Computed values

RPBE-D3//r2SCAN+rVV10 gives AsH3/bixbyite-In2O3(111) (clean surface) (intact molecule, surface coverage 0.56 nm^-2) (remark: not checked against measurements; at best metastable, as a reacted form is lower in r2SCAN+rVV10) an adsorption energy, defined as E(adsorbate/surface) − E(surface) − E(free adsorbate) of -0.49 eV.
optB88-vdW//rev-vdW-DF2 gives SiH4 adsorbed on Si-terminated PtSi(011) (axes b < a < c) precovered with 4.4 PF3 per nm² (supercell area of 1.58 nm²) (remark: the same calculation in rev-vdW-DF2 missed its lab check on clean surfaces; the layer rearranges into a lower form than its reference; the search may have missed a lower arrangement of the layer) an energy of adsorption (negative = exothermic) of -0.33 eV and a shift in adsorption energy vs. the clean surface (positive if weaker) of -0.05 eV.
r2SCAN+rVV10 gives PH3 adsorbed on GaN(10-10), with one F on each top Ga and one H on each top N (coverage 1.01 per nm², intact) (remark: not checked against measurements) an adsorption energy, defined as E(adsorbate/surface) − E(surface) − E(free adsorbate) of -0.44 eV.
r2SCAN+rVV10//rev-vdW-DF2 gives TiBr4* on Si-terminated C54-TiSi2(111) with 3.7 preadsorbed N(CH3)2* per nm² (supercell area of 1.36 nm²) (remark: the same calculation in rev-vdW-DF2 missed its lab check on clean surfaces; an adsorbed state may be short-lived) an energy of adsorption (negative = exothermic) of -0.82 eV.
RPBE//rev-vdW-DF2 predicts that CH3CH(CH3)OH adsorbed on Ru(0001) with an O precoverage of 9.8 nm⁻² (supercell area of 1.02 nm²) (remark: the same calculation in rev-vdW-DF2 missed its lab check on clean surfaces) has an energy of adsorption (negative = exothermic) of -0.24 eV and a shift in adsorption energy vs. the clean surface (positive if weaker) of -0.22 eV.
rev-vdW-DF2 gives AlMe2(OiPr) adsorbed on W(110), with half a layer of O in threefold hollows (2×1) (intact molecule, surface coverage 0.88 nm^-2) (remark: not checked against measurements; counts from the monomer, though the vapour can be largely dimers; at best metastable, as a reacted form is lower in r2SCAN+rVV10) an adsorption energy, defined as E(adsorbate/surface) − E(surface) − E(free adsorbate) of -2.10 eV.
RPBE-D3//r2SCAN+rVV10 gives GaMe3 adsorbed on bare monoclinic WO3(001) (intact molecule, surface coverage 0.92 nm^-2) (remark: not checked against measurements; at best metastable, as a reacted form is lower in r2SCAN+rVV10) an adsorption energy, defined as E(adsorbate/surface) − E(surface) − E(free adsorbate) of -0.61 eV.
rev-vdW-DF2 predicts that SiCl4(ads) on Mo3Si(110) with Si termination and a precoverage of 5.9 Si/nm² (supercell area of 1.35 nm²) (remark: this method missed its lab check on clean surfaces) has an energy of adsorption (negative = exothermic) of -0.41 eV and a shift in adsorption energy vs. the clean surface (positive if weaker) of 0.02 eV.
HSE06-D3//r2SCAN+rVV10 predicts that CF(ads) on bare monoclinic-phase HfO2(-111) (intact molecule, surface coverage 0.76 nm^-2) (remark: not checked against measurements; at best metastable, as a reacted form is lower in r2SCAN+rVV10; a bond of the surface opens) has an adsorption energy, defined as E(adsorbate/surface) − E(surface) − E(free adsorbate) of -2.67 eV.
RPBE//rev-vdW-DF2 predicts that SiH3CH3 adsorbate on tetragonal WSi2(112) (Si termination) precovered with CO at 9.6 nm⁻² (supercell area of 1.24 nm²) (remark: the same calculation in rev-vdW-DF2 missed its lab check on clean surfaces; the surface itself rearranges; the layer rearranges into a lower form than its reference; the layer has a lower arrangement that the search missed; the search may have missed a lower arrangement of the layer; may include a further rebuilding of the surface; the layer is metastable) has an energy of adsorption (negative = exothermic) of 0.55 eV and a shift in adsorption energy vs. the clean surface (positive if weaker) of 0.40 eV.
r2SCAN+rVV10//rev-vdW-DF2 predicts that atomic I adsorbed on Si-terminated NiSi2(111) precovered with 8.7 Cl per nm² (1.15 nm² cell) (remark: the same calculation in rev-vdW-DF2 missed its lab check on clean surfaces; the surface itself rearranges; the layer rearranges into a higher form than its reference, and a lower one may exist) has an energy of adsorption (negative = exothermic) of -1.17 eV and a shift in adsorption energy vs. the clean surface (positive if weaker) of 1.42 eV.
rev-vdW-DF2//r2SCAN+rVV10 predicts that InMe3 adsorbed on fluorinated hexagonal La2O3(0001), with 15.0 F per nm² (coverage 0.83 per nm², intact) (remark: not checked against measurements; one of several forms of this termination; the surface is metastable, as it has a lower form) has an adsorption energy, defined as E(adsorbate/surface) − E(surface) − E(free adsorbate) of -0.82 eV.
rev-vdW-DF2 gives CH3OH on the (110) surface of molybdenum precovered with 2.9 (CH3)3CN species per nm² (supercell area of 1.75 nm²) (remark: this method missed its lab check on clean surfaces) an energy of adsorption (negative = exothermic) of -0.48 eV.
RPBE//rev-vdW-DF2 predicts that adsorbed CF2O on Rh(100) (remark: the same calculation in rev-vdW-DF2 missed its lab check; some starts fell apart, so it may be short-lived) has an energy of adsorption (negative = exothermic) of 0.16 eV and an energy of formation from H2O(g), CH4(g), HF(g) and H2(g) of 3.16 eV.
rev-vdW-DF2 predicts that Mo(CO)6 on Si-terminated tetragonal MoSi2(112) with 4.8 preadsorbed I atoms per nm² (supercell area of 1.65 nm²) (remark: this method missed its lab check on clean surfaces) has an energy of adsorption (negative = exothermic) of -0.37 eV.
r2SCAN+rVV10//rev-vdW-DF2 gives HfI3 adsorbed on Hf/N-terminated HfN(100) (remark: the same calculation in rev-vdW-DF2 missed its lab check) an energy of adsorption (negative = exothermic) of -5.15 eV and a ΔEf (vs. Hf(s), HI(g), H2(g)) of -7.54 eV.